| formula | space group | system | functional | remark | magnetic moment [μB per atom] |
|---|---|---|---|---|---|
| V2S3Se | P-6m2 | - | DFT (LDA) | - | 0.16 |
| Sr₂SbVO₆ | Pm | -2% [100] uniaxial strain | DFT-PBE | doubtful: the k-mesh, or the interpolation on it, may be too coarse | 0.07 |